Simulation summary

Within r2SCAN (VASP, relaxed, force limit: 0.01), substitutional P on Si site 4 (6 Ni neighbors) in the amorphous Ni0.50Si0.50 contact film on Si (sample 2) is found to have a ΔE_seg (bulk reference) of -0.358 eV, an n-SBH change of -0.0792 eV and a V_doped − V_undoped of 2.20 Å³.
oxygen on a monolayer of Mo on Pt(111) at +5% strain was studied in PET-MAD (a learned potential), where its adsorption energy E_ads of O at 1/4 monolayer equals -5.86 eV, its differential adsorption energy of oxygen on going from 1/4 to 1/2 monolayer equals -5.77 eV, its O adsorption energy (θ = 1/2 → 1 ML) equals -4.90 eV and its ω⊥ of adsorbed O at θ = 1/4 ML equals 483 cm⁻¹.
Within HSE06 (our DFT code, unrelaxed), sample 14 of the contact of amorphous Ti0.50Si0.50 on silicon with Si replaced by Sb at plane 3, site 4 (4 Si neighbours) is found to have a ΔE_seg (bulk reference) of -0.618 eV and an n-SBH change of -0.415 eV.
Within r²SCAN, a Σ5(310) grain boundary in Cu with S in hole 1 and S for its tight atom is found to have an E_seg per defect of -1.23 eV and an excess volume per unit area of 1.86 Å.
Within kinetic Monte Carlo on PET-MAD (a learned potential), atomic oxygen on the Ir(111) surface following a 300 L O2 exposure at 250 K is found to have a θO of 0.67 ML.
Within CCSD(T) (PySCF, jul-cc-pV(D+d)Z), the insertion of BCl into the H3Si–SiH3 bond is found to have a barrier to insertion of 84.96 kJ mol⁻¹, an energy change of the reaction of -196.60 kJ mol⁻¹ and a singlet–triplet splitting of the attacking species of 244.62 kJ mol⁻¹.
substitutional Sn on Si site 3 (1 Hf and 4 Si neighbors) in layer 1 of the a-Hf0.50Si0.50/Si interface (sample 4) was studied in PET-MAD (a learned potential, unrelaxed), where its ΔE_seg (bulk reference) equals -0.429 eV.
the C dopant occupying void site 3, surrounded by 2 Ti, 1 Ge and 3 Si atoms, in the film of amorphous-Ti0.50(Si,Ge)0.50-on-Si0.5Ge0.5 contact sample 10 was studied in a tunnelling model on r2SCAN (VASP, relaxed), where its log10(contact resistivity in ohm-cm²) equals -9.13.
a Σ5 (310) boundary in tungsten containing a substitutional silicon impurity at the expanded site was studied in LDA (SIESTA, unrelaxed, basis: double-ζ polarised, transmission mesh ang: 120), where its GB resistance-area product (RA) equals 1.480 fΩ m².
O-covered Rh(111) under a strain of +3% was studied in r2SCAN (our DFT code), where its adsorption energy E_ads of O at 1/4 monolayer equals -2.10 eV, its differential adsorption energy of oxygen on going from 1/4 to 1/2 monolayer equals -1.68 eV and its ω⊥ of adsorbed O at θ = 1/4 ML equals 443 cm⁻¹.
S hopping along Si⁰-Si¹⁺-O at a Si(110)/SiO2 interface, model D (entry 57: Si-Si 2.41 Å, Si-O-Si 152°) at +3.0% strain was studied in HSE, where its energy change ΔE of the diffusion jump equals 2.89 eV and its migration energy equals 3.67 eV.
Within r²SCAN, a Σ17(334) grain boundary in Mo is found to have a grain boundary energy of 2.04 J/m², an excess volume per unit area of 0.212 Å and a GB resistance-area product (RA) of 0.7068 fΩ m².
Within OrbMol (a learned potential, on PBE0 structures), the insertion reaction GeF(OH) + H3Sn–Cl → H3Sn–GeF(OH)–Cl is found to have a prereactive complex binding energy of 27.96 kJ mol⁻¹, a barrier to insertion of 45.66 kJ mol⁻¹ and an energy change of the reaction of -48.28 kJ mol⁻¹.
Within LDA (CP2K, on a learned potential's structure, transmission mesh ang: 180), Rh Σ11(113) GB + H_i (site 1) + H_i (site 2) is found to have a GB resistance-area product (RA) of 0.3394 fΩ m².
Within HSE06 (VASP, unrelaxed), sample 2 of the contact of amorphous Co0.50Si0.50 on silicon with Si replaced by Sb at plane 3, site 1 (4 Si neighbours) is found to have a ΔE_seg (bulk reference) of -0.876 eV and an n-SBH change of -0.925 eV.
Within r2SCAN (our DFT code, relaxing), a Σ5(310) Mo grain boundary with S at interstitial sites 1 and 2 is found to have an E_seg per defect of -2.47 eV, an excess volume per unit area of 1.87 Å and a GB resistance-area product (RA) of 2.427 fΩ m².
Ga_Si at the a-Ti0.50(Si,Ge)0.50/Si0.5Ge0.5 contact (wide sample 6, layer 3, site 3, nearest neighbors: 4 Si) was studied in r2SCAN (our DFT code, unrelaxed), where its ΔE_seg (bulk reference) equals -0.093 eV and its n-SBH change equals 0.298 eV.
O on a monolayer Ni skin over a Co interlayer on Ni(111) was studied in HSE06 (our DFT code), where its adsorption energy E_ads of O at 1/4 monolayer equals -2.17 eV and its work function shift at 1/4 ML coverage equals 1.6 eV.
O adsorbed on monolayer Al on W(110) under -4.9% strain was studied in PET-MAD (a learned potential), where its adsorption energy E_ads of O at 1/4 monolayer equals -5.15 eV, its differential adsorption energy of oxygen on going from 1/4 to 1/2 monolayer equals -4.89 eV, its O adsorption energy (θ = 1/2 → 1 ML) equals -5.87 eV and its ω⊥ of adsorbed O at θ = 1/4 ML equals 409 cm⁻¹.
O-covered Nb(110) under a strain of +2% was studied in BEEF-vdW (Quantum ESPRESSO), where its adsorption energy E_ads of O at 1/4 monolayer equals -4.93 eV, its differential adsorption energy of oxygen on going from 1/4 to 1/2 monolayer equals -4.65 eV, its work function shift at 1/4 ML coverage equals -0.09 eV and its ω⊥ of adsorbed O at θ = 1/4 ML equals 457 cm⁻¹.
Within r2SCAN (VASP, relaxed), As in a void of the film (site 3, with 3 Ti, 3 Ge and 2 Si as neighbours) at a contact of amorphous Ti0.50(Si,Ge)0.50 on Si0.5Ge0.5, sample 5 is found to have a ΔE_seg (bulk reference) of 0.128 eV, an n-SBH change of -0.0162 eV and a V_doped − V_undoped of 7.56 Å³.
Within HSE06+SOC, interstitial S in the amorphous film of an a-Ti0.50Si0.50/Si contact (site 1, 1 Ti and 5 Si neighbors, wide sample 4) is found to have a ΔE_seg (bulk reference) of -2.30 eV and an n-SBH change of -0.0173 eV.
Within HSE, Be migration along O-Si⁴⁺-O at the Si(001)/SiO2 interface under +5.0% strain (model B, around site 9, Si-O-Si angles 137° and 151°) is found to have an energy change ΔE of the diffusion jump of -0.743 eV and a migration energy of 1.47 eV.
Within PET-MAD (a learned potential), C hopping along Si⁰-Si¹⁺-O at a Si(110)/SiO2 interface, model G (entry 50: Si-Si 2.38 Å, Si-O-Si 150°) at -4.0% strain is found to have an E_form vs. the atom in crystalline Si of 1.32 eV and an energy change ΔE of the diffusion jump of 2.44 eV.
the insertion of GaI into the H3Sn–SnH3 bond was studied in CCSD(T) at the basis limit, where its barrier to insertion equals 96.37 kJ mol⁻¹, its energy change of the reaction equals -37.55 kJ mol⁻¹ and its singlet–triplet splitting of the attacking species equals 303.50 kJ mol⁻¹.
a (10-11) grain boundary in Ru with C substituted at the small-volume site was studied in PET-MAD (a learned potential), where its E_seg per defect equals 0.0304 eV and its excess volume per unit area equals 0.546 Å.
a Σ7(123) grain boundary in Mo (structure 2) with C at interstitial site 2 was studied in PET-MAD (a learned potential, grain ang: 16, relaxed ang: 12), where its E_seg per defect equals -1.50 eV and its excess volume per unit area equals 0.293 Å.
N hopping along Si²⁺-B(for O)-Si⁴⁺ at a Si(001)/SiO2 interface, model B (across 26: Si-O-Si 153°) at +4.0% strain was studied in PET-MAD (a learned potential), where its energy change ΔE of the diffusion jump equals -0.344 eV and its migration energy equals 2.17 eV.
the insertion of SiFCl into H3C-SiH3 was studied in OrbMol (a learned potential, on PBE0 structures), where its barrier to insertion equals 125.45 kJ mol⁻¹, its energy change of the reaction equals -132.61 kJ mol⁻¹ and its singlet–triplet splitting of the attacking species equals 282.35 kJ mol⁻¹.
Within PET-MAD (a learned potential), Si hopping along O-Si⁴⁺-O in amorphous SiO2, model E (around 33: Si-O-Si 121° and 164°) is found to have an energy change ΔE of the diffusion jump of 1.54 eV and a migration energy of 1.96 eV.
interfacial phosphorus migration via the Si⁰-Si²⁺-O route in Si(001)/SiO2 (structural model A, entry 50, d_Si-Si = 2.35 Å, θ_Si-O-Si = 148°) was studied in r2SCAN (CP2K, on a learned potential's structure), where its E_form vs. the atom in crystalline Si equals 2.41 eV and its migration energy equals 1.63 eV.
substitutional In on Si site 4 (1 Ti and 4 Si neighbors) in layer 3 of the a-Ti0.50Si0.50/Si interface (sample 11) was studied in PET-MAD (a learned potential, unrelaxed), where its ΔE_seg (bulk reference) equals -0.354 eV.